Formula	Symmetry	Functional	Mean atomic volume [Å^3/atom]
Tl2TaSI5	#107	r2SCAN	38.4